First-principles data

MgHg2Zn2Se5 (C2221); SOGGA; volume per atom 25.4 Å³/atom
Hf2Mn4Al3 (P-3m1), spins alternating (11-20) planes; DFT (PBEsol); volume per atom 13.9 Å³/atom
InNi2PdSb (P3m1); r2SCAN meta-GGA; volume per atom 16.4 Å³/atom
InAlO3 (Pm-3m); LAK; volume per atom 10.0 Å³/atom
CdCoLa2Mg (P4/mmm); DFT (PBEsol); volume per atom 26.3 Å³/atom
AlLu4Mg3 (P4/mmm), (001)-plane biaxial strain: -1.2%; PET-OMat-S (machine-learned potential); volume per atom 24.7 Å³/atom
Cu2Au8Mn (C2/m), (100)-plane biaxial strain: +1.5%; PET-OMat-S (machine-learned potential); volume per atom 16.7 Å³/atom
IrRuNb2O8 (Imm2); TM; volume per atom 11.4 Å³/atom
VPrOSe2 (C2/m); PET-OMat-S (machine-learned potential); volume per atom 19.4 Å³/atom
Al3Zr2Hf2 (P6/mmm); MACE-MPA-0 (machine-learned potential); volume per atom 19.4 Å³/atom
RhSrBaGe (R3m); r2SCAN meta-GGA; volume per atom 35.2 Å³/atom
Nb8Cr (I4/mmm); r2SCAN meta-GGA; volume per atom 17.3 Å³/atom